First-principles data

GFN1-xTB (tight binding) run on In2GaAlN4 in I-4 finished: volume = 15 Å³/atom